Calculated properties

HfCo2B2 (I4/mmm)
functional: DFT (PBEsol)
C33: 439.1 GPa
C44: 204.1 GPa
direction-averaged ωp: 5.730 eV
in-plane Drude plasma frequency: 4.712 eV
Drude plasma energy ħω_p along the c axis: 7.355 eV
orientation-averaged ρλ product: 9.301 10⁻¹⁶ Ω m²

SiSbSe3 (R-3)
functional: rVV10
C33: 33.27 GPa
C44: 9.95 GPa
Poisson's ratio (Hill): 0.292

Mg2SeTe (P4/mmm)
functional: vdW-DF2
C33: 81.70 GPa
C44: 34.67 GPa
Poisson's ratio (Hill): 0.225
vL (polycrystal): 4.561 km/s
speed of sound (shear waves, polycrystal): 2.718 km/s
Debye temperature from elastic constants: 304.7 K

Ti2N2O (I4/mmm)
functional: DFT (PBEsol)
C33: 254.8 GPa
C44: 28.04 GPa
Poisson's ratio (Hill): 0.387
vL (polycrystal): 8.468 km/s
speed of sound (shear waves, polycrystal): 3.643 km/s
Debye temperature from elastic constants: 509.0 K